Simulation summary

[r2SCAN+rVV10] Cl3OP [Pnma]: K0 = 11 GPa
[r2SCAN + spin-orbit coupling] Na3Y(CO3)3 [Ama2]: spin-splitting energy ΔE (VB) = 0.00 meV, energy separation of the spin-split conduction bands = 0.00 meV